Calculated properties

At the r2SCAN+rVV10 level, As1 Ba1 Rh1 [P213] shows a formation energy from the elements of -1.02 eV per atom.
At the DFT-r2SCAN level, Nb1 O6 Ti1 Y1 [P21/c] shows a formation energy from the elements of -3.41 eV per atom.
At the r2SCAN+rVV10 level, NiAl15Sb12As4 [R3m] shows a formation energy from the elements of -0.25 eV per atom.
At the DFT-r2SCAN level, Zr4AlC3 [P63/mmc] shows a formation energy from the elements of -0.89 eV per atom.
At the r2SCAN+rVV10 level, Hf2 In4 Y1 [I4/mmm] shows a formation energy from the elements of -0.27 eV per atom.
According to DFT-r2SCAN, Cu2Ga2TeS3 [C2] has a formation energy from the elements of -0.58 eV per atom.
According to DFT-r2SCAN, Sc1 Sn1 Zr2 [Cmcm] has a formation energy from the elements of -0.46 eV per atom.
At the DFT-r2SCAN level, Cu12 O4 S1 Zr12 [F-43m] (no spin) shows a formation energy from the elements of -0.94 eV per atom.
At the r2SCAN+rVV10 level, Cd1 Cu2 Se3 Sn1 Te1 [Cm] shows a formation energy from the elements of -0.38 eV per atom.
At the DFT-r2SCAN level, Ge1 Ir1 Ti1 [Pnma] (no spin) shows a formation energy from the elements of -0.78 eV per atom.
According to r2SCAN+U, Cr1 Dy1 O3 [Pnma] has a formation energy from the elements of -3.26 eV per atom.
At the DFT-r2SCAN level, Ag2 Cu1 S4 Sb1 [I-42m] shows a formation energy from the elements of -0.20 eV per atom.
At the DFT-r2SCAN level, Au3 Ga3 Li1 [R3m] shows a formation energy from the elements of -0.27 eV per atom.
According to DFT-r2SCAN, MoSi2-type FeAl2 [I4/mmm] has a formation energy from the elements of -0.26 eV per atom. When FeAl2 (P-1) is measured, the formation enthalpy is -18.9 kcal/mol (298 K).
At the DFT-HSE06 level, Be7CdSi8As4P12 [P1] shows a formation energy from the elements of -0.36 eV per atom.
According to DFT-r2SCAN, TmTi2Pd9 [P4/mmm] has a formation energy from the elements of -0.77 eV per atom.
At the DFT-r2SCAN level, Al3 Sc12 Zr1 [P-6m2] shows a formation energy from the elements of -0.18 eV per atom.
At the DFT-r2SCAN level, In3 Zr1 [I4/mmm] shows a formation energy from the elements of -0.34 eV per atom.
At the DFT-HSE06 level, Bi2 Ni1 O6 [P42/mnm] shows a formation energy from the elements of -0.88 eV per atom.
At the r2SCAN+rVV10 level, Ge1 Ti1 [Pnma] shows a formation energy from the elements of -0.66 eV per atom.
According to DFT-r2SCAN, Ag1 Ga1 Hg2 Se4 [I-42m] has a formation energy from the elements of -0.40 eV per atom.
At the r2SCAN+rVV10 level, ThOs4B4 [P42/n] shows a formation energy from the elements of -0.47 eV per atom.
At the DFT-r2SCAN level, Al1 Cu3 Ni4 [I4/mmm] shows a formation energy from the elements of -0.15 eV per atom.
According to DFT-r2SCAN, antiperovskite Gd3AlC has a formation energy from the elements of -0.39 eV per atom.
According to r2SCAN+rVV10, Al1 Mg1 N1 O1 [R3m] has a formation energy from the elements of -2.25 eV per atom.
At the DFT-HSE06 level, Cu3SbTe4 [I-42m] shows a formation energy from the elements of -0.16 eV per atom.
According to DFT-r2SCAN, B2 Ca1 O8 Si2 [P-1] has a formation energy from the elements of -2.82 eV per atom.
At the DFT-PBEsol level, As1 Ge1 Te2 Zr2 [P-4m2] shows a formation energy from the elements of -0.91 eV per atom.
At the DFT-r2SCAN level, Ge1 Tb1 Ti1 [I4/mmm] shows a formation energy from the elements of -0.82 eV per atom.
According to r2SCAN+rVV10, Ag1 Bi1 P2 Se6 [R-3] has a formation energy from the elements of -0.24 eV per atom.
According to DFT-r2SCAN, Ge1 La1 Si1 [I41md] has a formation energy from the elements of -0.70 eV per atom.
According to r2SCAN+rVV10, Na2 O2 Pb1 [P-1] has a formation energy from the elements of -1.45 eV per atom.